First-principles data

ωB97X-D3(BJ) gives the MoF6 + SiH2I2 → MoF5I + SiH2FI ligand-exchange transition state in the gas phase (singlet path) an imag. freq. (abs. value) of 130 cm⁻¹ and a Hirshfeld charge of the first reactant fragment of -0.11 e.

ωB97X-D3(BJ) gives the transition state of the gas-phase reaction Si(CH3)3(OCH3) + Si(OH)(OSiH3)3 → Si(CH3)3(OSi(OSiH3)3) + CH3OH (singlet path; second reactant: a molecular model of a lone silanol; surface modeled: silica) an imag. freq. (abs. value) of 224 cm⁻¹ and a Hirshfeld charge of the first reactant fragment of 0.21 e.

ωB97X-D3(BJ) predicts that the transition state of the gas-phase reaction Mo(cyclo[CH2CHCHCHCHCHCH])(CO)2 + SiH3OH → MoH(cyclo[CH2CHCHCHCHCHCH])(OSiH3)(CO)2 (singlet path; second reactant: a molecular model of a lone silanol, in its smallest model; surface modeled: silica) has an imag. freq. (abs. value) of 1116 cm⁻¹, a length of the extra carbon-hydrogen bond connecting the two reaction partners of 1.81 Å, a Mayer bond index of the additional C–H bond joining the two reactants of 0.12 and a Hirshfeld charge of the first reactant fragment of 0.27 e.

ωB97X-D3(BJ) predicts that the activated complex in the gas-phase reaction between SiCl(CH3)3 and Si(OH)(OSiH3)3 yielding Si(OH)(CH3)3 and SiCl(OSiH3)3 (singlet path; second reactant: a molecular model of a lone silanol; surface modeled: silica) has an imag. freq. (abs. value) of 103 cm⁻¹ and a Hirshfeld charge of the first reactant fragment of -0.04 e.

ωB97X-D3(BJ) gives the transition state of the gas-phase ligand exchange Ga(CH3)3 + SiH2I2 → Ga(CH3)2I + SiH2ICH3 (singlet path) an imag. freq. (abs. value) of 122 cm⁻¹ and a Hirshfeld charge of the first reactant fragment of 0.16 e.

ωB97X-D3(BJ) gives the transition state of the gas-phase addition WOF4 + N2H4 → W(NH2NH)(OH)F4 (singlet path) an imag. freq. (abs. value) of 1586 cm⁻¹ and a Hirshfeld charge of the first reactant fragment of -0.37 e.

ωB97X-D3(BJ) gives the first-order saddle point on the gas-phase protolysis pathway from HfCl4 + HI to HfCl3I + HCl (singlet path) an imag. freq. (abs. value) of 422 cm⁻¹ and a Hirshfeld charge of the first reactant fragment of -0.05 e.

ωB97X-D3(BJ) predicts that the transition state of the gas-phase reaction HfCpCl3 + B(OH)(OSiH3)2 → Hf(OB(OSiH3)2)Cl3 + CpH (singlet path; second reactant: a molecular model of boron's hydroxyl; surface modeled: silica) (remark: another of the model's groups binds in the highest saddle, which may lie too low) has an imag. freq. (abs. value) of 1369 cm⁻¹, a length of the extra hafnium-oxygen bond connecting the two reaction partners of 2.33 Å, a Mayer bond index of the additional Hf–O bond joining the two reactants of 0.29, a length of the extra carbon-hydrogen bond connecting the two reaction partners of 1.76 Å, a Mayer bond index of the additional C–H bond joining the two reactants of 0.17 and a Hirshfeld charge of the first reactant fragment of -0.05 e.

ωB97X-D3(BJ) predicts that the transition state of the gas-phase protolysis Ni(CH2CHCH2)Cp + N2H4 → Ni(CH2CHCH2)(NH2NH) + CpH (singlet path) has an imag. freq. (abs. value) of 584 cm⁻¹ and a Hirshfeld charge of the first reactant fragment of 0.07 e.

ωB97X-D3(BJ) predicts that the transition state of the gas-phase protolysis Ru(dmpd)2 + HCl → Ru(dmpd)Cl + Hdmpd (singlet path, step 1 of 2; Hdmpd: 2,4-dimethyl-1,3-pentadiene, dmpd: 2,4-dimethylpentadienyl) has an imag. freq. (abs. value) of 1018 cm⁻¹, a length of the extra ruthenium-hydrogen bond connecting the two reaction partners of 2.00 Å, a Mayer bond index of the additional Ru–H bond joining the two reactants of 0.18 and a Hirshfeld charge of the first reactant fragment of 0.40 e.

ωB97X-D3(BJ) gives the BCl3 + Al(CH3)3 → BCl2CH3 + Al(CH3)2Cl ligand-exchange transition state in the gas phase (singlet path) an imag. freq. (abs. value) of 279 cm⁻¹ and a Hirshfeld charge of the first reactant fragment of 0.11 e.

ωB97X-D3(BJ) gives the first-order saddle point for formation of Al(CH2)(CH3)Cl and H2 from Al(CH3)2Cl and atomic H via gas-phase abstraction (doublet path) an imag. freq. (abs. value) of 1470 cm⁻¹, a Hirshfeld charge of the first reactant fragment of 0.02 e and a total spin population on the atoms of the first reactant of 0.57.

ωB97X-D3(BJ) gives the transition state of the gas-phase ligand exchange SiF4 + AlH(CH3)2 → SiHF3 + Al(CH3)2F (singlet path, step 1 of 2) an imag. freq. (abs. value) of 67 cm⁻¹ and a Hirshfeld charge of the first reactant fragment of 0.08 e.

ωB97X-D3(BJ) predicts that the SiHCl3 + SiH2Cl2 → SiCl4 + SiH3Cl ligand-exchange transition state in the gas phase (singlet path) has an imag. freq. (abs. value) of 242 cm⁻¹, a Si-Si bond length for the extra bond linking the two reactants of 2.97 Å, a MBO of the additional inter-reactant Si–Si bond of 0.14 and a Hirshfeld charge of the first reactant fragment of -0.10 e.

ωB97X-D3(BJ) predicts that the transition state of the gas-phase ligand exchange Co(acac)2 + BH3 → CoH(acac) + BH2OC(CH3)(CHC(CH3)(O)) (quartet path, step 2 of 2; acac: acetylacetonate) has an imag. freq. (abs. value) of 57 cm⁻¹, a length of the extra cobalt-boron bond connecting the two reaction partners of 2.13 Å, a Mayer bond index of the additional Co–B bond joining the two reactants of 0.49, a length of the extra cobalt-hydrogen bond connecting the two reaction partners of 1.73 Å, a Mayer bond index of the additional Co–H bond joining the two reactants of 0.38 and a Hirshfeld charge of the first reactant fragment of 0.12 e.

ωB97X-D3(BJ) predicts that the transition state of the gas-phase reaction Al(CH3CH(CH3)O)(CH3)2 + SiH(NH2)3 → AlH(CH3CH(CH3)O)(CH3) + Si(CH3)(NH2)3 (singlet path; second reactant: a molecular model of a hydride on nitride; surface modeled: silicon nitride) (remark: another of the model's groups binds in the highest saddle, which may lie too low) has an imag. freq. (abs. value) of 117 cm⁻¹, a length of the extra aluminum-silicon bond connecting the two reaction partners of 2.55 Å, a Mayer bond index of the additional Al–Si bond joining the two reactants of 0.26, a length of the extra aluminum-nitrogen bond connecting the two reaction partners of 1.94 Å, a Mayer bond index of the additional Al–N bond joining the two reactants of 0.72 and a Hirshfeld charge of the first reactant fragment of 0.03 e.

ωB97X-D3(BJ) gives the transition state of the gas-phase silylation Ir(EtCp)(cod) + SiH4 → Ir(SiH3)(cod) + EtCpH (singlet path, step 1 of 2; EtCpH: 1-ethylcyclopentadiene, cod: 1,5-cyclooctadiene) an imag. freq. (abs. value) of 167 cm⁻¹ and a Hirshfeld charge of the first reactant fragment of 0.02 e.

ωB97X-D3(BJ) gives the transition state for MoF6 + Si(NH2)(OSiH3)3 → Mo(NHSi(OSiH3)3)F5 + HF in the gas phase (singlet path; second reactant: a molecular model of an amino group on oxide; surface modeled: silicon oxynitride) an imag. freq. (abs. value) of 272 cm⁻¹ and a Hirshfeld charge of the first reactant fragment of -0.03 e.

ωB97X-D3(BJ) predicts that the first-order saddle point on the gas-phase protolysis pathway from ZrF4 + HCOOH to Zr(HCOO)F3 + HF (singlet path) has an imag. freq. (abs. value) of 144 cm⁻¹ and a Hirshfeld charge of the first reactant fragment of -0.01 e.

ωB97X-D3(BJ) predicts that the transition state of the gas-phase ligand exchange Pt(CH3)2(cod) + AlCl3 → Pt(CH3)(cod)Cl + Al(CH3)Cl2 (singlet path; cod: 1,5-cyclooctadiene) has an imag. freq. (abs. value) of 68 cm⁻¹ and a Hirshfeld charge of the first reactant fragment of 0.34 e.

ωB97X-D3(BJ) predicts that the transition state of the gas-phase protolysis SiHCl3 + (CH3)3CNH2 → SiCl3NHC(CH3)3 + H2 (singlet path) has an imag. freq. (abs. value) of 1505 cm⁻¹, a length of the extra silicon-hydrogen bond connecting the two reaction partners of 1.84 Å, a Mayer bond index of the additional Si–H bond joining the two reactants of 0.22 and a Hirshfeld charge of the first reactant fragment of -0.18 e.